interface of La0.5Y0.5ScO3 with PbSnO3 on a (001) BaTiO3 substrate | a dielectric-dependent hybrid+SOC | valence-band offset (first layer minus the second layer): -0.394 eV | computed band gap E_g of the first layer: 6.32 eV | computed band gap E_g of the second layer: 3.18 eV
interface of In0.3125Ga0.6875N with In0.1875Ga0.8125N on a (0001) ZnO substrate | HSE06+SOC (remark: this method failed a lab check: barrier for holes) | valence-band offset (first layer minus the second layer): 0.142 eV
Ba0.5Sr0.5TiO3/SrTiO3 on KTaO3(001) | a dielectric-dependent hybrid+SOC | valence-band offset (first layer minus the second layer): -0.0107 eV | computed band gap E_g of the first layer: 3.22 eV | computed band gap E_g of the second layer: 3.37 eV
interface of Ge with Al0.25Ga0.75P0.6875Sb0.3125 on a (110) GaAs substrate | HSE06+SOC | valence-band offset (first layer minus the second layer): 0.562 eV | computed band gap E_g of the first layer: 0.711 eV | computed band gap E_g of the second layer: 1.50 eV